Simulation summary

Sc7AsS5 (Cmcm) by r2SCAN meta-GGA => plasma energy 2.31 eV, square root of the mean-square Fermi velocity 2.76 ×10⁵ m/s, figure of merit ρ0λ 27.1 ×10⁻¹⁶ Ω m², minimum unscreened plasma frequency 1.93 eV, ωp,max 2.54 eV, ρλ along the most favorable axis 23.3 ×10⁻¹⁶ Ω m²
Y2CoPtAl4 (Amm2) by r2SCAN meta-GGA => electronic density of states at the Fermi level N(EF) 0.59 per eV per atom
YRuGe2 (P21/m) by r2SCAN meta-GGA (remark: metallic, and in good metals electrons carry most of the heat) => B/G 3.03, longitudinal wave velocity 4.86 km s⁻¹, shear sound velocity 2.32 km s⁻¹, vm 2.61 km s⁻¹, characteristic Debye temperature Θ 290 K, lower limit of lattice thermal conductivity 0.74 W m-1 K-1
Sr2MgIr4Sb3 (P-4m2) by r2SCAN meta-GGA => magnitude of CQ(Mg) 1.19 MHz, highest Mg NQR frequency 0.358 MHz
Sr7Ru4O19 (C2/m), Mössbauer signal from 99Ru nuclei by r2SCAN meta-GGA => ⟨δ⟩ relative to Ru metal 0.31 mm/s
RbHg2TcBr8 (P-1) by r²SCAN+rVV10 => electron DOS mass mde 6.5 m_0, 300 K effective density of conduction-band states NC 4.2e+20 per cm³, energy separation to the next conduction band of the same spin 0.24 eV, hole mass 2.4 m_0, valence band DOS mass 4.8 m_0, 300 K effective density of valence-band states NV 2.6e+20 per cm³
Cs2K2OCl2 (I4/mmm) by r²SCAN+rVV10 => 5p-projected electron count per Cs site in the occupied bands 5.9, occupied Cs 5p band center relative to the valence band maximum -9.30 eV, 3p-projected electron count per K site in the occupied bands 6.0, occupied K 3p band center relative to the valence band maximum -13.61 eV, 2p-projected electron count per O site in the occupied bands 5.4, occupied O 2p band center relative to the valence band maximum -0.42 eV
SrMn4S8 (R-3m) by r2SCAN meta-GGA => average QTAIM atomic volume of Sr 21.1 Å^3, average QTAIM atomic volume of Mn 9.4 Å^3, average QTAIM atomic volume of S 27.6 Å^3
Nb4SnGeB2 (P-6m2) by r2SCAN meta-GGA => 4d-projected electron count per Nb site in the occupied bands 4.2, occupied Nb 4d band center relative to the Fermi level -2.71 eV, 5s-projected electron count per Sn site in the occupied bands 1.3, occupied Sn 5s band center relative to the Fermi level -7.84 eV, 5p-projected electron count per Sn site in the occupied bands 2.6, occupied Sn 5p band center relative to the Fermi level -3.35 eV
Sr2Rh5Ge4 (Fmmm) by r2SCAN meta-GGA => minimum Rh–Ge interatomic distance 2.43 Å, minimum Sr–Ge interatomic distance 3.32 Å
YInSe3 (P3m1) by r²SCAN with spin–orbit coupling => ΔSO 0.37 eV, spin splitting of the valence band 0.00 meV, energy separation of the spin-split conduction bands 9 meV, k-linear conduction-band spin-splitting coefficient 0.38 eV Å
cubic Laves phase CaPt2 by r2SCAN meta-GGA => Bader partial charge averaged over Ca sites 1.42 e, Bader partial charge averaged over Pt sites -0.71 e
TmRuGe (Pnma) by r2SCAN meta-GGA => imaginary part of the interband dielectric function at 3 eV 14, imaginary part of the interband dielectric function at 5 eV 8.9
Er(SeO3)F (P21/c) by r2SCAN meta-GGA => effective mass of conduction electrons along a direction inclined 8° to the reciprocal lattice vector a* 1.0 m_0, electron effective mass along b 1.7 m_0, me* (8° from [001]) 3.7 m_0
LaAu3Ga4 (P4/mmm) by r2SCAN meta-GGA => N_5d(EF) of La in states/(eV·La atom) 0.74, N_4f(EF) of La in states/(eV·La atom) 0.15, N_5d(EF) of Au in states/(eV·Au atom) 0.095, N_4s(EF) of Ga in states/(eV·Ga atom) 0.063, N_4p(EF) of Ga in states/(eV·Ga atom) 0.40
barium indate (C2/m) by r2SCAN meta-GGA => mh* along b 1.6 m_0, hole effective mass along the a axis 3.2 m_0, effective mass of holes along c* 9.8 m_0
Ti5NbBi2 (P-4m2) by r2SCAN meta-GGA => Fermi-level DOS including spin-orbit effects 0.56 per eV per atom
KHgAuS2 (P2/c) by r²SCAN+rVV10 => volume 25.7 Å3/atom
Fr3VBr6 (R-3c) by r²SCAN+U+rVV10 => francium electric field gradient (Vzz) -13.2 ×10²¹ V/m², ηQ(Fr) 0.52, vanadium electric field gradient (Vzz) 7.11 ×10²¹ V/m², ηQ(V) 0.00, magnitude of CQ(V) 8.94 MHz, highest V NQR frequency 1.92 MHz
Zr6CP2 (C2/m) by r2SCAN meta-GGA => ε′(633 nm) 4.3, Im(ε) at 633 nm 19
La3MgBi5 (P63/mcm) by r²SCAN+rVV10 => occupied Bi 6p band center relative to the Fermi level -2.06 eV
CaAgAl (P-6m2) by r2SCAN meta-GGA => minimum Ag–Al interatomic distance 2.68 Å, minimum Ca–Al interatomic distance 3.25 Å
BaCoP (P4/nmm) by r²SCAN+rVV10 => electronic density of states at the Fermi level N(EF) 0.46 per eV per atom
Sn2SBrCl (P2/c) by r²SCAN+rVV10 shifted to the HSE06 gap => calculated energy difference ΔE (absorption onset minus band gap) 0.43 eV, photon energy hν at the 10 per micron onset of direct absorption 2.76 eV, α_dir(589 nm) 1.9 per μm, ideal solar conversion efficiency of a 0.5 micron thick PV cell without phonon-assisted absorption 17.8 %
CrAl5 (R-3c) by r2SCAN meta-GGA => chromium electric field gradient (Vzz) 2.00 ×10²¹ V/m², ηQ(Cr) 0.00, magnitude of CQ(Cr) 7.26 MHz, highest Cr NQR frequency 3.63 MHz
Pb2HgI4 (R-3m) by r²SCAN+rVV10 => minimum Pb–I interatomic distance 3.23 Å, minimum Hg–I interatomic distance 3.86 Å
La3Se5 (P63/mcm) by r²SCAN+rVV10 => enthalpy of formation -2.20 eV/atom
CsRbCuF4 (Cmcm) by r2SCAN meta-GGA => enthalpy of formation -2.52 eV/atom
SrLaCuAlO5 (Pbcm) by HSE06 hybrid DFT => highest Cu on-site moment magnitude within atom-centered spheres 0.67 Bohr magnetons
Li4Dy3TmTe8 (R-3m) by r²SCAN+rVV10 (remark: 4f levels left out) => E above hull 1 meV atom⁻¹, mass per unit volume 6.30 g cm⁻³, formation enthalpy with spin-orbit coupling -1.505 eV/atom
Sc2Ag3In3 (Pmmm) by r2SCAN meta-GGA => Bader partial charge averaged over Sc sites 1.49 e, Bader partial charge averaged over Ag sites -0.64 e, Bader partial charge averaged over In sites -0.35 e
Cs4H2S (I-42d) by r²SCAN+rVV10 => minimum Cs–H interatomic distance 3.19 Å, minimum Cs–S interatomic distance 3.32 Å